Calculated properties

At the optB88-vdW level, tetragonal Pt$_{8}$Sb (I4/mmm) shows a density of electronic states g(E) within roughly 0.4 eV on either side of the Fermi level of 0.971 states/eV per atom.
According to LDA, a neutral lithium-on-aluminum antisite (site 1 of 2) in montebrasite (LiHAlPO5) (36-atom cell) has a theoretical maximum gap around the Fermi energy of 5.862 eV and a theoretical E$_{gap}$ (HOMO-LUMO) of 0.000 eV.
According to HSE06, orthorhombic K$_{2}$PdS$_{2}$ (Pbam) has a formation energy from the elements of -1.03 eV/atom.
At the HSE06 level, orthorhombic Ba$_{2}$ScPd$_{4}$Sb$_{3}$ (C222) shows a density of electronic states g(E) within roughly 0.4 eV on either side of the Fermi level of 0.424 states/eV per atom.
According to r2SCAN, a (110) slab of tetragonal V$_{2}$RhPd$_{2}$ (I4/mmm) (3.8 Å thick) has a surface energy per unit area of 2.27 J/m^2.
According to PBEsol, Sc5IrPt4 (P4/mmm) (remark: without LO-TO splitting) has an ω$_{max}$(Γ) of 287 1/cm.
At the PBEsol level, Cr substituting for vanadium in orthorhombic Ca$_{3}$VN$_{3}$ (Cmcm) (1/4 substitution) shows a ΔE$_{sub}$ of 0.93 eV.
According to r2SCAN, In substituting for Ge in tetragonal SnGe$_{4}$SiN$_{8}$ (I-4) (1/8 substitution) has a net spin magnetic moment per cell of 1 Bohr magnetons and a maximum local spin moment of 0.408 Bohr magnetons.